Computed values

Nb$_5$TaAs$_2$P$_4$ in Imm2, orthorhombic (-0.5% [001] uniaxial strain) was studied in SevenNet-0 (machine-learned potential), where its V/N equals 17 Å³/atom.